Compound, Space group, Case, Theory, Remark, Result
BaSrBiAt, R3m, -, PET-MAD-S 1.6 (machine-learned potential), -, volume per atom 46.0 Å^3/atom
CuK2Rb3AsP, R3m, -, GAM, -, K0 15 GPa
IrCoF6, R-3, "neutral V_F defect, supercell of 32 atoms", HISS, -, cell spin magnetic moment 15 μB; largest local spin magnetic moment μ_spin 2.732 μB
Ta2CaO6, C2/m, "(010) surface plane, thickness t = 3.8 Å", DFT (r2SCAN), -, electron affinity (EA) 3.56 eV
Ga3Ni2Co, P4/mmm, -, DFT (PBEsol), without LO-TO splitting, top zone-centre optical mode 237 1/cm
Ag2GeSSe2, Cmc21, -, PET-OMat-S (machine-learned potential), without LO-TO splitting, top zone-centre optical mode 311 1/cm
Tl2MgCl4, C2/m, "(100) surface plane, thickness t = 11.6 Å", hybrid DFT (HSE06), -, mean nearest-neighbour distance 2.661 angstrom; slab thickness d between the centres of the outermost atoms 9.477 angstrom; smallest interatomic separation 2.466 angstrom
Nb3CN2, Immm, "(001) surface plane, thickness t = 14.1 Å", PET-OMat-S (machine-learned potential), -, surface energy 1.62 J m⁻²
ZnCu2AuY4, R-3m, -, r²SCAN+SOC, -, density of states N(E) averaged over approximately EF ± 0.4 eV 0.633 states/eV per atom
Hg2Cd3MgTe6, P1, -, DFT (r2SCAN), -, lattice constant a 4.636 angstrom; lattice constant b 8.023 angstrom; lattice parameter c 12.23 angstrom
CdAg2SiS3Te, Cm, "Br_Te defect, 1 out of 4", DFT (r2SCAN), -, lattice constant a 8.308 angstrom; lattice constant b 8.037 angstrom; lattice parameter c 7.059 angstrom; mean dopant–neighbour distance over the 4 closest atoms 2.942 angstrom; relative change in mean atomic volume 0.510 %
LaBaNO, R3m, "(11-20) surface plane, thickness t = 7.5 Å", HISS, -, electron affinity (EA) 0.91 eV